amorphous SiO₂ film surface with an areal OH density of 4.1/nm², reaction [C4H12NSi]* + CoCp(CO)2 → [C4H12NSi]Co(C5H5)(CO)* + CO (CoCp(CO)2 = dicarbonyl(cyclopentadienyl)cobalt) at a full inhibitor layer of bis(dimethylamino)dimethylsilane (bound by SiMe2(NMe2)2 + H* → SiC4H12N* + C2H7N; 2.1 per nm²), 1.45 nm² cell
functional: HSE06-D3(BJ)//r²SCAN+rVV10
remark: not checked against measurements; one patch of a glass that a learned potential made; the slab has a lower form
reaction energy (from the separated reactants to the adsorbed products): 1.31 eV
reaction energy (from the separated reactants to the separated products): 1.45 eV